Computed values

- Bi1 Y1 Zr1 (P4/nmm, #129): DFT (r2SCAN) average DOS within approximately ±0.2 eV of the Fermi level 0.824 states/eV per atom
- Ca1 Ni1 Sr1 Zn1 (R3m, #160), (11-20) facet, 6.3 Å film: DFT (r2SCAN) average DOS within approximately ±0.2 eV of the Fermi level 0.682 states/eV per atom